crystal, symmetry, system, method, remark, result
amorphous SiO2 surface with an OH density of 4.1 nm⁻², -, "MoO2Br2 adsorbed on a full inhibitor layer of bis(dimethylamino)dimethylsilane (bound by SiMe2(NMe2)2 + H* → SiC4H12N* + C2H7N; 2.1 per nm²), less one molecule per cell,, simulation cell cross-section 1.45 nm²", HSE06-D3(BJ)//r²SCAN+rVV10, not checked against measurements; one patch of a glass that a learned potential made; the reference layer relaxed to a lower form; the slab has a lower form, molecular adsorption energy (negative if bound) -0.79 eV
gas-phase dissociative ionization e⁻ + TaCl5(PMe3) → TaCl5 + PMe3⁺ + 2 e⁻, -, -, ωB97M-V//ωB97X-D3(BJ), not checked against measurements, thermochemical threshold energy at 0 K 9.21 eV
vacuum-separated HfO2 (112) slab containing 4 cation planes and constructed from the tetragonal structure (space group P42/nmc), -, "indices in the a, b, c = 3.6, 3.6, 5.2 Å setting, adsorbate-free", HSE06 on r²SCAN+rVV10 geometries, not checked against measurements, energy of the crystal that it was cut from relative to the bulk monoclinic (P21/c) phase 154.7 meV per cation
interstitial O in amorphous In-Ga oxide (In:Ga = 3:1), -, "charge 0, as a peroxide ion, with O bonded to In at 2.11 Å, In at 2.13 Å, and O bonded to In at 2.12 Å, Ga at 2.14 Å", r²SCAN, a learned potential made the glass, "O-O bond length 1.461 Å; highest harmonic wavenumber of the defect's atoms, with the host held 934 cm-1; mean Bader charge of that O -0.70 e"
amorphous 3:1:1 indium-gallium-zinc oxide, -, "O atom (neighbours Zn at 2.02 Å (which has 4 O), In at 2.10 Å (5 O), In at 2.32 Å (6 O), In at 2.57 Å (7 O); 2.91 Å from the defect) at an O vacancy (charge +1; the missing O was bonded to 2 In and 1 Ga; nearest metals Ga at 1.9 Å, In at 2.2 Å, In at 2.6 Å, In at 3.5 Å and In at 3.7 Å)", HSE06 on r²SCAN geometries, not checked against measurements; a learned potential made the glass; it may ionize in a larger cell; this form is never the stable one in HSE06, isotropic ¹⁷O hyperfine coupling -60.3 MHz; principal ¹⁷O hyperfine value (smallest in size) -52.6 MHz; principal ¹⁷O hyperfine value (middle in size) -54.1 MHz; principal ¹⁷O hyperfine value (largest in size) -74.0 MHz
InGaZnO4 in the amorphous state, -, "O atom (bonded to 2 Ga and 1 Zn; to 1 In, 2 Ga and 1 Zn without the defect; 3.92 Å from the defect) at interstitial H (charge +1; as a hydroxyl; nearest metals Ga at 2.4 Å, Ga at 2.5 Å, Zn at 2.7 Å, Ga at 3.0 Å and Ga at 3.1 Å)", r²SCAN, "not checked against measurements; a learned potential made the glass; without the cell's charged background, about 0.2 eV higher per unit of positive charge; with the core hole its sign may differ", initial-state O 1s binding-energy shift (relative to its element's mean in the defect-free film) -0.27 eV; initial-state O 1s binding-energy shift (relative to the same atom without the defect) -0.20 eV
"single Cu atom on free-standing graphene with a V_C monovacancy, 6% biaxial tensile strain", -, transition state for permeation through the layer, r²SCAN+rVV10, -, distance from the sheet's mid-plane 0.00 Å; Bader charge of Cu 0.65 e; Hirshfeld moment of Cu 0.76 μB; net spin moment 3 μB; shortest Cu-C distance 1.82 Å; deformation energy of the sheet 0.18 eV
gaseous Rh(CNMe), -, name: (methyl isocyanide)rhodium, ωB97M-V//ωB97X-D3(BJ), -, ground-state spin multiplicity 2
the reaction H2* → 2 H* on Si-terminated MnP-type RhSi(011) (axes b < a < c), -, -, r²SCAN+rVV10//rev-vdW-DF2, the same calculation in rev-vdW-DF2 missed its lab check; DFT didn't follow the whole path, activation barrier from the adsorbed reactant 0.15 eV; energy of the transition state relative to the gas-phase reactant 0.09 eV
amorphous 4:2:3 indium-gallium-zinc oxide, -, "Ga atom (bonded to 4 O; 3.61 Å from the defect) at interstitial H (charge -1; as H on metal; nearest metals In at 1.8 Å, In at 2.2 Å, Zn at 2.4 Å, In at 2.5 Å and In at 3.1 Å)", LAK on r²SCAN geometries, such values missed their lab check; a learned potential made the glass; usually not the lowest form at this charge, quadrupole coupling C_Q of ⁷¹Ga 15.2 MHz
bare (0001) face of ruthenium, -, "reaction [C4H4S]* + Ru(tmm)(CO)3 → [C4H4S]Ru(tmm)(CO)2* + CO (Ru(tmm)(CO)3 = tricarbonyl(trimethylenemethane)ruthenium) at a full inhibitor layer of thiophene (bound by thiophene → C4H4S*; 2.5 per nm²), simulation cell cross-section 1.57 nm²", r²SCAN+rVV10, an unconfirmed saddle, reacting Ru-S distance at the transition state 4.52 Å; reacting Ru-C distance at the transition state 2.69 Å
neutral Zr atom interacting with a neutral La atom in vacuum, -, "lowest electronic state found, relative to the separated-atom limit", scalar-relativistic ωB97M-V, not checked against measurements, interaction energy (2.4 Å apart) -2.323 eV
polar dissociation GeH2Cl + e⁻ → Cl⁻ + GeH2⁺ (weakly associated fragments) + e⁻ in the gas phase, -, -, PBE0-D3(BJ)//ωB97X-D3(BJ), not checked against measurements, thermochemical threshold energy at 0 K 8.42 eV
"the aqueous conversion of [ZrCl2(OH)3(H2O)]⁻ (octahedral, singlet) to [ZrCl2(OH)3(H2O)2]⁻ (pentagonal bipyramidal, singlet)", -, balanced by liquid water, ωB97M-V/SMD//B3LYP-D4 with no outer waters, not checked against measurements, standard Gibbs energy change at 25 °C 31.7 kJ/mol
β-Si3N4(0001) surface with 6.0 NH2/nm² and 6.0 NH/nm², -, "reaction N-H* + MoCl5 → N-MoCl4* + HCl (first ligand exchange), periodic surface cell, 1.50 nm²", HSE06-D3(BJ)//r²SCAN+rVV10, not checked against measurements; other bonds change too, reaction energy (from the separated reactants to the separated products) -2.26 eV
BaAl2Ge2, Pnma, "r2SCAN structure, axes b < a < c", LAK, "its Fermi surface is small, so slight doping could change this greatly", "product ρλ of resistivity and mean free path (constant mean free path, along a) 516 ×10⁻¹⁶ Ω m²; product ρλ of resistivity and mean free path (constant mean free path, along b) 240 ×10⁻¹⁶ Ω m²; product ρλ of resistivity and mean free path (constant mean free path, along c) 1020 ×10⁻¹⁶ Ω m²; product ρλ of resistivity and mean free path (constant mean free path, from the conductivity's mean over directions) 423 ×10⁻¹⁶ Ω m²"